First-principles data

We ran r2SCAN+rVV10 on triclinic C5H6F6O2 (space group #1) and found that its E_hull is 245 meV per atom, its cohesive energy Ec is 4.38 eV per atom and its mass per unit volume is 2.03 g/cc.

When trigonal K3CaCd2F9 (space group #164) is calculated with r²SCAN, the K 3p PDOS per atom integrated over occupied states is 6.0, the occupied K 3p band centre relative to the VBM is -11.05 eV, the Cd 4d PDOS per atom integrated over occupied states is 9.9, the occupied Cd 4d band centre relative to the VBM is -4.79 eV, the F 2p PDOS per atom integrated over occupied states is 5.8 and the occupied F 2p band centre relative to the VBM is -1.74 eV.